At the r²SCAN+rVV10 level, monoclinic In₈SeS₅Cl₆ in Cm shows a bulk modulus of 22 GPa.
According to r²SCAN, orthorhombic Sc₅Ta₂N₈ in Immm has a bulk modulus of 214 GPa.
According to GGA-PBEsol, tetragonal HgIn₂SnP₄ in I4̄ has a bulk modulus of 66 GPa.
At the r²SCAN level, monoclinic Lu₅TaN₆ in C2/m shows a bulk modulus of 213 GPa.